* the reactant complex of the gas-phase ligand exchange SiH(CH3)2(N(CH3)2) + BH3 → SiH2(CH3)(N(CH3)2) + BH2CH3, singlet: PW6B95-D3(BJ)//ωB97X-D3(BJ) (remark: not checked against measurements) H$_{rel}$ (298 K, separated reactants as zero) -140.6 kJ/mol
* near-interface V_Si in a SiO$_2$/Si$_{0.5}$Ge$_{0.5}$(001) stack (Si$_{0.5}$Ge$_{0.5}$ strained to Si), 7.9 Å deep in Si$_{0.5}$Ge$_{0.5}$ from interface 1, site coordinated by 2 Ge and 2 Si: TASK (remark: one site in one model; shallow levels aren't counted) preferred charge state in the p-type limit (Fermi level at the Si$_{0.5}$Ge$_{0.5}$ VBM) 0.00 e, stable charge state for the Fermi level at the Si$_{0.5}$Ge$_{0.5}$ conduction band minimum -2 e
* B on Si's site with added H near the interface of HfO2 on Si(001), 3.1 Å into the Si from interface 1, the upper (001) face of Si against HfO2: HSE06 hybrid DFT (remark: one site in one model; this method missed its lab check) isotropic Si-29 hyperfine coupling constant of the atom with the largest spin density, charge state -1 -239.3 MHz
* A-type lanthanum sesquioxide, Cr substitutional on La, charge -1, spin 2, about C1 symmetry, nucleus: O with 3 La at 2.27 to 2.34 Å, 3.29 Å from the atom with the most spin: HSE06 hybrid DFT ¹⁷O isotropic hyperfine coupling constant -1.53 MHz, ¹⁷O anisotropic hfi parameter (A∥ − a)/2 -0.49 MHz, ¹⁷O quadrupolar coupling constant C$_Q$ 1.03 MHz, asymmetry parameter of the electric-field-gradient (EFG) tensor 0.83, Voronoi atomic spin population ρ 0.013 electrons, atomic s spin population ρ$_s$ (PAW sphere) 0.001 electrons
* α-cristobalite SiO2(101) with 4.9 single silanols per nm², N atom (in C4H11N2Sb; bonded to 2 C and Sb; accepting an H bond from O) of the adsorbed product of the step O-Sb(NMe2)2* + H → O-Sb(NMe2)(NMeCH2)* + H2 (earlier: Sb(NMe2)3 binds at O-H and loses NMe2 as HNMe2), coverage 0.61 per nm²: PBEsol ΔSCF on r2SCAN+rVV10 geometries (remark: its lab check passed, but had no case like this; the product may have lower forms; less sure, as electrons probably drifted into a level that the hole pulls down) N 1s core-level binding energy (CLBE, from the surface's pre-adsorption vacuum level, aligned to one measured peak) 404.31 eV
* (10$\bar{1}$0) surface of AlN with one OH group bound to each outermost aluminum atom and one hydrogen atom to each outermost nitrogen atom, F atom (bonded to W, and to Al of the surface; accepting an H bond from N) of intact adsorbed WF6, surface coverage 1.08 nm⁻²: r2SCAN ΔSCF on r2SCAN+rVV10 geometries (remark: not checked against measurements; the surface is metastable, as it has a lower form; partly dissociated, with a bond stretched by over 18%; at best metastable, as a reacted form is lower; a bond of the surface opens) F 1s XPS chemical shift referenced to the F atom bonded to W in the free WF$_6$ molecule -2.46 eV, initial-state component of the F 1s binding energy shift with respect to F bound to W in gaseous WF$_6$ -1.46 eV, F 1s BE shift due to final-state effects, referenced to F bound to W in WF$_6$ vapor -1.00 eV
* SiC (carborundum) (P6$_3$mc), B4 structure, fully relaxed (pure) shear in the (10$\bar{1}$0)[$\bar{1}$2$\bar{1}$0] system: r2SCAN meta-GGA Cauchy shear stress at 1.4% shear strain 3.00 GPa, Cauchy shear stress at 3.5% shear strain 7.47 GPa, Cauchy shear stress at 7% shear strain 14.7 GPa, Cauchy shear stress at 10.5% shear strain 21.4 GPa, Cauchy shear stress at 14% shear strain 27.3 GPa, Cauchy shear stress at 17.5% shear strain 32.4 GPa
* Si vacancy with added 2 H near the interface of pseudomorphic Si0.75Ge0.25 on Si(001), located in Si, interface 1 at a distance of 3.4 Å: HISS (remark: one site in one model; a nearby site is lower; a lower state of another sort isn't counted; not checked against measurements) total energy gain from adding 2 free H atoms, charge state 0 throughout 6.56 eV, E$_b$ relative to 2 isolated H atoms (E$_b$ > 0 if bound), E$_F$ at midgap of Si$_{0.75}$Ge$_{0.25}$ 6.56 eV
* hydroxylated α-Al2O3(0001), with 15.3 bridging OH per nm², reaction O-H* + Al2Cl6 → O-Al2Cl5* + HCl (first ligand exchange), 1.37 nm² cell: r2SCAN+rVV10 (remark: other bonds change too) ZPE(separated products) − ZPE(separated reactants) -0.12 eV
* reaction Mo(PhEt)2* → Mo(cyclo[C(CHCH3)CHCHCHCHCH])(PhEt)* + H* on Mo(110) precovered with 9.1 CO per nm², 1.75 nm² cell, PhEt: ethylbenzene: rev-vdW-DF2 (remark: this method missed its lab check on clean surfaces' barriers; includes a transfer of charge that depends on the cell, and is probably overstated) forward activation barrier from the adsorbed reactant 0.64 eV
* amorphous gallium zinc oxide with an atomic Ga:Zn ratio of 1:2, Zn atom (bonded to 4 O; 2.74 Å from the defect) at interstitial H (charge -1; as H on metal; nearest metals Zn at 1.7 Å, Zn at 1.7 Å, Zn at 2.6 Å, Ga at 2.7 Å and Zn at 2.7 Å): r2SCAN meta-GGA (remark: such values missed their lab check; a learned potential made the glass; usually not the lowest form at this charge) nuclear quadrupole coupling constant C_Q of ⁶⁷Zn 19.1 MHz, EFG tensor asymmetry 0.44
* bare Co(0001), C atom (in CH3Zn; bonded to 3 H and Zn) of reacted ZnMe2 (split into CH3Zn (on Co) and CH3 (on Co)), coverage 1.19 per nm²: PBEsol ΔSCF on r2SCAN+rVV10 geometries (remark: its lab check passed, but had no case like this; other products may be lower; the hole is probably overscreened in this small cell; a charge-transfer final state, so the main line may lie higher) E$_B$(C 1s) (E$_F$ = 0, calibrated to one experimental line) 283.14 eV
* pristine MgO (100) facet, F atom (in C4F5; bonded to C; F-C 1.37 Å) of reacted hexafluorobutadiene (split into C4F5 (on Mg and O) and F (on Mg)), surface coverage 0.71 nm⁻²: HSE06 ΔSCF on r2SCAN+rVV10 geometries (remark: not checked against measurements; other products may be lower) ΔBE F 1s vs. gaseous C$_4$F$_6$ reference (F bonded to C, r(F–C) 1.31 Å) -3.59 eV
* Ag at the Ru(0001)/TiN(111) coincidence interface with N-terminated TiN, one impurity atom per 1.01 nm², near-coincidence match of 16:13 surface cells, in-plane rotation 13.9°, misfit accommodated by straining TiN 0.3% and 0.3%: r2SCAN meta-GGA (remark: not checked against measurements; an idealized interface, with no sites tried inside the TiN) surface segregation energy, substitutional solute in bulk Ru to the TiN fracture surface, negative if bound -1.62 eV
* Si2Cl6 adsorbed on bare Pd(111), coverage 0.95 per nm², intact: vdW-DF2 (remark: the same calculation in r2SCAN+rVV10 missed its lab check; at best metastable, as a reacted form is lower in r2SCAN+rVV10) ΔE$_{ads}$ (negative means binding) -0.63 eV
* an extra F atom in amorphous W2C, mean over cells, no tunneling: r2SCAN + harmonic transition-state theory (remark: not checked against measurements; the glass itself settled at a site, which makes this unsure; a most stable site has a host atom moved to another place, and a lower one may have been missed; the search's rougher settings may have chosen the wrong site or path; the chain of hops may not join up in DFT; an unconverged hop may be higher; for H in metallic glasses such barriers are mostly above the measured ones; a learned potential made the glass; may be off by several orders of magnitude) log₁₀ D (D in m²/s) at 25 °C -54.6, log₁₀ D (D in m²/s) at 100 °C -45.0, log₁₀ D (D in m²/s) at 400 °C -28.0